{"formula": "rhombohedral NH₄Cu₃W₂S₈", "sg": "R3m", "xc": "HSE06+D3", "calculated bandgap energy [eV]": 2.44}